## Gd-doped polar orthorhombic ZrO₂ (Pca2₁) with Gd on 6.25% of cation sites and charge-compensating vacancies on 1.56% of O sites, (111) film, +2% epitaxial strain, one Zr₃₀Gd₂O₆₃ SQS supercell
r2SCAN+rVV10 results
average transverse effective charge Z*T of Gd: 4.05 e
average transverse effective charge Z*T of Zr: 5.35 e
average transverse effective charge Z*T of O: -2.67 e

## Gd-doped monoclinic HfO₂ (P21/c) with Gd on 6.25% of cation sites and charge-compensating vacancies on 1.56% of O sites, Hf₃₀Gd₂O₆₃ SQS supercell, one configuration, matched to the polar phase's (111) plane at +1% biaxial strain, own lowest-energy orientation
r2SCAN+rVV10 results
remark: the monoclinic phase is strongly distorted
average transverse effective charge Z*T of Gd: 3.97 e
average transverse effective charge Z*T of Hf: 5.18 e
average transverse effective charge Z*T of O: -2.59 e

## polar orthorhombic (Pca21) ZrO2 with Gd on 12.5% of the cation sites, Ti on 6.25% of the cation sites and compensating vacancies on 3.12% of the O sites, stress-free, one quasi-random Zr26Gd4Ti2O62 cell
r2SCAN+rVV10 results
remark: the polar phase is strongly distorted
average transverse effective charge Z*T of Gd: 4.09 e
average transverse effective charge Z*T of Zr: 5.34 e
average transverse effective charge Z*T of Ti: 4.92 e
average transverse effective charge Z*T of O: -2.66 e

## gadolinium and titanium co-doped monoclinic HfO₂ (P21/c) on 12.5% and 6.25% of cation sites respectively, with 3.12% of O sites vacant for charge compensation, stress-free, Hf₂₆Gd₄Ti₂O₆₂ SQS supercell, one configuration
r2SCAN+rVV10 results
average transverse effective charge Z*T of Gd: 4.03 e
average transverse effective charge Z*T of Hf: 5.10 e
average transverse effective charge Z*T of Ti: 4.80 e
average transverse effective charge Z*T of O: -2.55 e

## Gd-doped, O-deficient tetragonal ZrO₂ (P42/nmc) with Gd on 12.5% of cation sites and compensating vacancies on 3.12% of O sites, Zr₂₈Gd₄O₆₂ SQS supercell, one configuration, matched to the polar phase's (111) plane at 0% biaxial strain, own lowest-energy orientation
r2SCAN+rVV10 results
remark: the tetragonal cell is distorted, and is tetragonal only on average
average transverse effective charge Z*T of Gd: 4.04 e
average transverse effective charge Z*T of Zr: 5.38 e
average transverse effective charge Z*T of O: -2.69 e

## polar o-ZrO₂ co-doped on the cation sublattice with Gd (12.5%) and Nb (12.5%), stress-free, Zr₂₄Gd₄Nb₄O₆₄ SQS supercell, one configuration
r2SCAN+rVV10 results
average transverse effective charge Z*T of Gd: 4.08 e
average transverse effective charge Z*T of Zr: 5.41 e
average transverse effective charge Z*T of Nb: 6.29 e
average transverse effective charge Z*T of O: -2.68 e

## Gd-doped polar orthorhombic Hf₀.₅Zr₀.₅O₂ (Pca2₁) with Gd on 6.25% of cation sites and charge-compensating vacancies on 1.56% of O sites, (111) film, -2% epitaxial strain, one Hf₁₅Zr₁₅Gd₂O₆₃ SQS supercell
r2SCAN+rVV10 results
average transverse effective charge Z*T of Gd: 4.05 e
average transverse effective charge Z*T of Hf: 5.22 e
average transverse effective charge Z*T of Zr: 5.30 e
average transverse effective charge Z*T of O: -2.63 e

## gadolinium and tantalum co-doped HfO₂, monoclinic P21/c polymorph, 3.12% and 3.12% of cation sites respectively, stress-free, Hf₃₀GdTaO₆₄ SQS supercell, one configuration
r2SCAN+rVV10 results
average transverse effective charge Z*T of Gd: 3.98 e
average transverse effective charge Z*T of Hf: 5.15 e
average transverse effective charge Z*T of Ta: 6.17 e
average transverse effective charge Z*T of O: -2.57 e

## Gd-doped monoclinic Hf₀.₂₅Zr₀.₇₅O₂ (P21/c) with Gd on 12.5% of cation sites and charge-compensating vacancies on 3.12% of O sites, stress-free, Zr₂₁Hf₇Gd₄O₆₂ SQS supercell, one configuration
r2SCAN+rVV10 results
average transverse effective charge Z*T of Gd: 4.00 e
average transverse effective charge Z*T of Zr: 5.20 e
average transverse effective charge Z*T of Hf: 5.18 e
average transverse effective charge Z*T of O: -2.60 e

## polar orthorhombic (Pca21) Hf0.5Zr0.5O2 with Gd on 6.25% of the cation sites, Ce on 3.12% of the cation sites and compensating vacancies on 1.56% of the O sites, stress-free, one quasi-random Zr15Hf14Gd2CeO63 cell
r2SCAN+rVV10 results
average transverse effective charge Z*T of Gd: 4.06 e
average transverse effective charge Z*T of Hf: 5.24 e
average transverse effective charge Z*T of Zr: 5.32 e
average transverse effective charge Z*T of Ce: 5.27 e
average transverse effective charge Z*T of O: -2.64 e

## t-phase ZrO₂ (space group P42/nmc) with 3.12 cation% Gd and 3.12 cation% Ta, stress-free, Zr₃₀GdTaO₆₄ SQS supercell, one configuration
r2SCAN+rVV10 results
average transverse effective charge Z*T of Gd: 4.07 e
average transverse effective charge Z*T of Zr: 5.45 e
average transverse effective charge Z*T of Ta: 6.13 e
average transverse effective charge Z*T of O: -2.72 e

## Gd–Ce co-doped polar o-phase Hf₀.₅Zr₀.₅O₂ (Pca2_1) with Gd on 12.5% and Ce on 6.25% of cation sites, compensated by vacancies on 3.12% of O sites, stress-free, Hf₁₃Zr₁₃Gd₄Ce₂O₆₂ SQS supercell, one configuration
r2SCAN+rVV10 results
remark: the polar phase is strongly distorted; a more distorted form of the stress-free polar phase is lower
average transverse effective charge Z*T of Gd: 4.06 e
average transverse effective charge Z*T of Hf: 5.23 e
average transverse effective charge Z*T of Zr: 5.34 e
average transverse effective charge Z*T of Ce: 5.36 e
average transverse effective charge Z*T of O: -2.65 e